First-principles data

Crystal	Space group	System	Theory	Remark	Result
Ruddlesden-Popper Ba₂ZrO₄	-	+4.5% shear strain between [110] and [001]	GGA-PBEsol	-	computed E_gap 2.97 eV
Ga₂AlB₂P₅	Cm	-	MACE-MPA-0 (machine-learned potential)	-	heat of formation -0.24 eV atom⁻¹
Mg₅ZnO₆	P4̄m2	-	DD-r2SCANH	-	computed E_gap 5.90 eV
kesterite Ag₂ZnGeSe₄	-	-	HSE	-	heat of formation -0.45 eV atom⁻¹
Pd₄PtAg₄	I4/mmm	-	r²SCAN	-	computed E_gap 0.00 eV
HfZrC	Pmn21	on the lattice of HfTiC	HSE	-	computed E_gap 0.00 eV
HgZn₄Te₅	I4̄m2	-	SevenNet-0 (machine-learned potential)	-	heat of formation -0.43 eV atom⁻¹
MoNiAl₂	Fm3̄m	-	HSE03	-	computed E_gap 0.00 eV
CaPtGeH	P4/nmm	-	GGA-PBEsol	-	lowest zone-center optical phonon frequency (negative if imaginary) 90.09 cm⁻¹
ScTi2N	Cmmm	-	r²SCAN	-	heat of formation -1.04 eV atom⁻¹
Sr₃As₂	P3̄m1	-	TASK	-	computed lowest direct band-gap energy E_dir 2.219 eV
stannite-type Cu₂HgGeS₄	-	-	r²SCAN	doubtful	phonon thermal conductivity along the c-axis at 300 K 1.371 W/m-K